Calculated properties

| Crystal | Space group | Case | Functional | Remark | Lowest principal value of the migration dipole tensor, P$_{saddle}$ − ⟨P$_{ground}$⟩ with the ground state averaged over its orientations (positive when it dilates the lattice) [eV] | Intermediate principal value of the saddle-point elastic dipole tensor relative to the orientation-averaged ground state (positive = expansive) [eV] | max. principal value of the migration dipole tensor, transition state minus orientational average of the ground state (> 0 for expansion) [eV] |
|---|---|---|---|---|---|---|---|
| zircon-type HfSiO$_{4}$ | - | interstitial vanadium diffusion, path: the lowest for long-range travel along one line, charge +2 | HSE | the supercell may bias an open shell's anisotropy; not checked against measurements | -3.9 | 3.1 | 9.0 |
| zinc-blende ZnS | - | Ni$_\text{i}$ migration, path: the lowest for long-range travel, charge 0 | HSE | not checked against measurements | -1.7 | -1.6 | 3.9 |
| rutile SnO2 | P42/mnm | Ca migration by the interstitial mechanism, path: the lowest for long-range travel along one line, charge +2 | GGA-PBEsol | not checked against measurements | -2.7 | 0.8 | 0.8 |
| sinoite (Si$_{2}$N$_{2}$O) | - | Cl$_\text{i}$ migration, path: the lowest for long-range travel along one line, charge +1 | HSE | not checked against measurements | -5.8 | 0.3 | 3.6 |
| rhombohedral LaAlO$_{3}$ | R-3c | Ga$_\text{i}$ migration, path: the lowest for long-range travel along one line, charge +3 | HSE | rough, as the host's stress is far from linear; a rival form or path lies close; not checked against measurements | -4.9 | -3.4 | 28.5 |
| bixbyite In$_{2}$O$_{3}$ | - | Cr$_\text{i}$ migration, path: the lowest for long-range travel, charge +3 | r²SCAN | depends on the cell's size; a rival form or path lies close; the supercell may bias an open shell's anisotropy; not checked against measurements | -9.6 | 11.2 | 15.2 |
| wurtzite ZnO | - | Pd$_\text{i}$ migration, path: the lowest for long-range travel, charge 0 | HSE | a rival form or path lies close; not checked against measurements | -1.4 | 0.4 | 1.4 |
| cubic BAs | F-43m | Ca migration by the interstitial mechanism, path: the lowest for long-range travel, charge +2 | r²SCAN | not checked against measurements | -16.9 | 12.5 | 12.5 |
| zinc-blende InP | F-43m | Be migration by the vacancy mechanism, path: the lowest for long-range travel, on In's site, paired with a vacancy of In, charge -4 | GGA-PBEsol | the pair may not be bound; the same calculation in r2SCAN missed its lab check | -1.1 | 3.3 | 6.6 |